Computed values

According to r2SCANh, beryllium selenide (BeSe) in P2/m has a calculated E$_g$^dir of 2.33 eV and a D$_{calc}$ of 4.46 g/cc. When BeSe (sphalerite, F-43m) is measured, the density is 4.315 g/cm³. When BeSe (zincblende, F-43m) is measured, the smallest direct gap is 5.5 eV (direct gap at zone centre).
According to HSE06, KBaLaSiO5 in Ima2 has a calculated energy band gap of 5.17 eV.
At the r²SCAN level, hafnium carbodiimide (Hf(CN$_2$)$_2$) in Pbcn shows a magnetic moment of 0.00 μ_B/atom.
According to HSE06, Hf$_3$O$_{10}$Se$_2$Zr$_3$ in Pc has a calculated E$_g$^dir of 2.48 eV.
At the r2SCAN+U level, FeGe$_2$O$_7$Pr in P2$_1$/c (remark: 4f moments left out) shows a magnetic moment of 0.00 μ_B/atom.
According to r²SCAN, lanthanum protactinium zinc silicide (La$_{17}$PaZn$_{18}$Si$_{18}$) in P$\bar{6}$2m has a calculated energy band gap of 0.00 eV.
According to r²SCAN, MgZn2BeO4 in I-42m has a D$_{calc}$ of 4.57 g/cc, an E$_{compound}$ − E$_{competing}$ phases of 76 meV/atom and an atomisation energy per atom of 4.69 eV per atom.
According to r2SCAN+rVV10, defect chalcopyrite zinc gallium telluride has a magnetic moment of 0.00 μ_B/atom.
At the r²SCAN level, the (100) surface of Ag$_2$CdS$_2$Se$_2$Si in C2 shows a surface energy per unit area of 0.28 J/m².
According to r2SCAN+rVV10, Be$_8$Hg$_{30}$Se$_{40}$SnTc in P1 has a bulk modulus B$_0$ of 52 GPa.
According to r2SCAN+rVV10, Cd3BeTe4 in P-43m has a magnetic moment of 0.00 μ_B/atom.
According to r²SCAN, the (001) surface of CaFNaO$_4$SiSr in P2$_1$/c has a surface energy per unit area of 0.85 J/m².
According to r²SCAN, TlSr2OsMo2O12 in C2/c has a modulus of rigidity of 21 GPa and a Young's modulus (Y) of 54 GPa.
At the r2SCAN+rVV10 level, the (21$\bar{3}$1) surface of cadmium orthosilicate (Cd$_2$SiO$_4$) in R$\bar{3}$ shows a surface energy per unit area of 0.96 J/m².
At the r2SCAN+rVV10 level, scandium zirconium phosphide (ScZrP$_2$) in P4/nmm shows a formation energy of -1.64 eV per atom.
At the r2SCAN+U level, the (01-11) surface of Mn2Cr5SbO12 in P-3m1 (remark: may be polar) shows a surface energy per unit area of 1.51 J/m².
According to r²SCAN, scandium zirconium nickel hydride (Sc$_3$Zr$_3$Ni$_2$H) in Cm (remark: the magnetic order is undecided) has a magnetic moment of 0.08 μ_B/atom.
According to r2SCAN+rVV10, copper indium diselenide (CuInSe$_2$) in Pna2$_1$ has a magnetic moment of 0.00 μ_B/atom.
According to r2SCAN+D4, As$_5$H$_4$La$_6$N$_2$ in P2$_1$/c has a magnetic moment of 0.00 μ_B/atom.
According to r2SCAN+U+rVV10, H$_{13}$Mn$_3$O$_{17}$P$_7$ in P1 has an atomic volume of 12.5 Å3/atom.
According to r2SCAN+rVV10, As$_3$LiO$_8$ in P2$_1$/c has a formation energy of -1.45 eV per atom.
According to the study of a defect (r2SCAN, against HSE06's band edges), Be on B's site in NiB32As32 in P-43m has an energy of formation of the defect with the Fermi energy at the gap centre, in the growth limit that favours it of 0.09 eV.
At the r²SCAN level, yttrium hafnium nitride (Y$_2$HfN$_3$) in P$\bar{3}$m1 shows a formation energy of -1.94 eV per atom.
At the r2SCAN+rVV10 level, CaAg2Cd10 in Fmmm shows a calculated energy band gap of 0.00 eV.